DFT results

| formula | space group | system | method | result |
|---|---|---|---|---|
| TaCoNiSi$_{3}$ | R3m | indium-for-silicon substitution (InSi) (next to 3 Co and 1 Ni), 1 out of 12 | optPBE-vdW | density of states within about 0.4 eV of the Fermi energy 0.255 states/eV per atom |
| CaIrGa$_{4}$ | Pmma | mercury-for-gallium substitution (HgGa) (next to 2 Ca, 8 Ga and 2 Ir), 1 out of 16 | HSE06 | density of states within about 0.4 eV of the Fermi energy 0.251 states/eV per atom |
| BaMgAu$_{2}$Al$_{2}$ | P$\bar{3}$m1 | potassium-for-barium substitution (KBa), 1 out of 9 | HSE06 | density of states within about 0.4 eV of the Fermi energy 0.341 states/eV per atom |
| Cu$_{2}$Al$_{3}$ | P$\bar{3}$m1 | zirconium-for-copper substitution (ZrCu), 1 out of 18 | vdW-DF2 | density of states within about 0.4 eV of the Fermi energy 0.318 states/eV per atom |
| Nb$_{3}$Si$_{2}$ | P4/mbm | iron-for-niobium substitution (FeNb) (4-fold site), doped with 8.33% iron | BEEF-vdW | density of states within about 0.4 eV of the Fermi energy 0.571 states/eV per atom; spin polarization near the Fermi level -13.93 %; total magnetic moment per cell 2.735 Bohr magnetons; largest on-site spin moment 2.472 Bohr magnetons |
| Sc$_{7}$BCl$_{12}$ | R$\bar{3}$ | magnesium-for-scandium substitution (MgSc) (next to 6 Cl), 1 out of 14 | r²SCAN+D3(BJ)-ATM | density of states within about 0.4 eV of the Fermi energy 0.388 states/eV per atom |
| tetragonal rutile vanadium dioxide | - | selenium-for-oxygen substitution (Se$_{O}$), doped with 25% selenium | rev-vdW-DF2 | density of states within about 0.4 eV of the Fermi energy 0.553 states/eV per atom; spin polarization near the Fermi level 71.90 %; total magnetic moment per cell 2 Bohr magnetons; largest on-site spin moment 1.154 Bohr magnetons |
| HfMnPd$_{14}$ | P4/mmm | - | r2SCAN | density of states within about 0.4 eV of the Fermi energy 0.927 states/eV per atom; spin polarization near the Fermi level -7.71 %; largest on-site spin moment 4.128 Bohr magnetons |
| FeCo3Sn4 | Im-3m | - | PBEsol | density of states within about 0.4 eV of the Fermi energy 0.611 states/eV per atom; spin polarization near the Fermi level -19.48 %; largest on-site spin moment 1.476 Bohr magnetons; magnetocrystalline anisotropy per atom (positive favours an easy axis over an easy plane) 0.000 meV/atom; K$_{u}$ 0.000 MJ/m³; local orbital moment on the most magnetic species 0.050 Bohr magnetons |
| SrPd4Ag | F-43m | neutral Sr vacancy, 24-atom cell | PBEsol | density of states within about 0.4 eV of the Fermi energy 0.616 states/eV per atom |
| Hf$_{4}$ZnInN$_{2}$ | P$\bar{6}$m2 | neutral hafnium-on-indium antisite (HfIn), simulation box of 32 atoms | LDA | density of states within about 0.4 eV of the Fermi energy 0.459 states/eV per atom |
| HfZrTaSe$_{6}$ | P3m1 | tellurium-for-selenium substitution (TeSe) (site 2 of 6), 1 out of 24 | HSE12 | density of states within about 0.4 eV of the Fermi energy 0.207 states/eV per atom |
| CaAgZnSi$_{2}$ | I$\bar{4}$m2 | magnesium-for-silver substitution (MgAg), 1 out of 5 | LDA | density of states within about 0.4 eV of the Fermi energy 0.194 states/eV per atom |
| Sr$_{2}$MoAlO$_{6}$ | Fm$\bar{3}$m | niobium-for-molybdenum substitution (NbMo), 1 out of 4 | OFR2 | density of states within about 0.4 eV of the Fermi energy 0.265 states/eV per atom; spin polarization near the Fermi level 74.05 %; total magnetic moment per cell 3 Bohr magnetons; largest on-site spin moment 0.803 Bohr magnetons |
| Pt7Al | Fm-3m | neutral Pt vacancy (next to 2 Al and 10 Pt), 32-atom cell | LDA | density of states within about 0.4 eV of the Fermi energy 0.988 states/eV per atom |
| CaInN | P4/nmm | neutral nitrogen vacancy (VN), simulation box of 24 atoms | r2SCAN | density of states within about 0.4 eV of the Fermi energy 0.119 states/eV per atom |
| Ba$_{4}$Au$_{3}$Al | Pmm2 | neutral aluminum-on-gold antisite (AlAu) (site 1 of 3), simulation box of 32 atoms | HSE06 | density of states within about 0.4 eV of the Fermi energy 0.664 states/eV per atom |
| IrCuIn$_{4}$ | P4/mmm | - | HISS | density of states within about 0.4 eV of the Fermi energy 0.351 states/eV per atom |
| YFe$_{2}$GeP | I4mm | arsenic-for-phosphorus substitution (AsP), 1 out of 5 | MN15-L | density of states within about 0.4 eV of the Fermi energy 0.601 states/eV per atom |
| NbPt$_{7}$ | C2/m | - | r²SCAN+SOC | density of states within about 0.4 eV of the Fermi energy 0.779 states/eV per atom |
| Nb$_{5}$Mo$_{5}$Si$_{6}$ | P1 | neutral silicon vacancy (VSi) (site 4 of 5), simulation box of 32 atoms | BEEF-vdW | density of states within about 0.4 eV of the Fermi energy 0.629 states/eV per atom |
| CaPt$_{3}$P | Pm | neutral platinum vacancy (VPt) (9-fold site), simulation box of 30 atoms | HSEsol | density of states within about 0.4 eV of the Fermi energy 0.365 states/eV per atom |
| HfTa5N6 | P-3m1 | Sn substituting for Hf, 1 in 4 | PBEsol | density of states within about 0.4 eV of the Fermi energy 0.308 states/eV per atom |
| Sr$_{6}$In$_{2}$NF | Fm$\bar{3}$m | gallium-for-indium substitution (GaIn), 1 out of 8 | PBEsol | density of states within about 0.4 eV of the Fermi energy 0.645 states/eV per atom |
| Nb5As4 | I4/m | Ta substituting for Nb (12-fold site), 1 in 15 | BEEF-vdW | density of states within about 0.4 eV of the Fermi energy 0.438 states/eV per atom |
| Hf$_{2}$CoAl$_{8}$ | P4/mmm | - | r²SCAN+SOC | density of states within about 0.4 eV of the Fermi energy 0.342 states/eV per atom |
| Sr$_{2}$Pt$_{3}$AgGe$_{4}$ | C222 | silicon-for-germanium substitution (SiGe) (site 3 of 3), 1 out of 12 | HISS | density of states within about 0.4 eV of the Fermi energy 0.337 states/eV per atom |
| Ba$_{5}$InGa$_{2}$ | Fmmm | - | PBEsol | density of states within about 0.4 eV of the Fermi energy 1.194 states/eV per atom |
| RhCu$_{2}$Al$_{3}$ | P4/mmm | - | HSE06 | density of states within about 0.4 eV of the Fermi energy 0.275 states/eV per atom |
| CaPd$_{6}$In$_{6}$ | Immm | - | LDA | density of states within about 0.4 eV of the Fermi energy 0.508 states/eV per atom |
| Sc$_{5}$CSe$_{4}$ | I4/m | chlorine-for-selenium substitution (ClSe), 1 out of 12 | r²SCAN+SOC | density of states within about 0.4 eV of the Fermi energy 0.481 states/eV per atom |
| Sr$_{2}$Rh$_{2}$GeSi | P4mm | - | r²SCAN+rVV10 | density of states within about 0.4 eV of the Fermi energy 0.483 states/eV per atom |